At the PET-OMat-S (machine-learned potential) level, Al3In4Sb3As4 (space group R3m, no. 160) shows a ΔEf of -0.2 eV atom⁻¹.
According to LAK, TiMoNiAu (space group P4mm) has a ΔEf of -0.1 eV atom⁻¹.
Experiment gives GaPd2Mn (Fm-3m) a formation enthalpy of -218 kJ/mol, or -0.565 eV/atom (L21). According to r2SCAN+rVV10, GaPd2Mn (space group Fm-3m, no. 225) has a ΔEf of -0.6 eV atom⁻¹.
According to r2SCAN, AlKSeTe (space group I2_12_12_1, no. 24) has a ΔEf of -1.1 eV atom⁻¹.
According to LAK, SrPt2GeAl (space group I-4m2, no. 119) has a ΔEf of -0.9 eV atom⁻¹.
According to PBEsol, AlAuNiZr (space group P-6m2, no. 187) has a ΔEf of -0.6 eV atom⁻¹.
According to AM05, YNiSi (space group P-6m2) has a ΔEf of -0.8 eV atom⁻¹.
According to PET-MAD-S 1.6 (machine-learned potential), GaZn2PN4 (space group I-4, no. 82) has a ΔEf of -0.6 eV atom⁻¹.